First-principles data

| Formula | Space group | System | Theory | Result |
|---|---|---|---|---|
| Al₂LuYO₆ | #146 | at the lattice parameters of LuBiAl₂O₆ | SCAN | mean electron mass 0.42 m_e |
| TiMoCo6 | P-6m2 | -1.2% biaxial strain in the (0001) plane | DFT (LDA) | computed band gap 0.00 eV |
| AlInO₃ | #146 | - | MS2 | computed smallest direct gap 3.012 eV |
| hafnium diselenide (HfSe₂) | - | 2D form, uniaxially strained in-plane by +1.6%, normal to a shortest lattice vector | DFT-PBEsol | lowest optical phonon at the zone centre (negative if imaginary) 96.75 cm⁻¹ |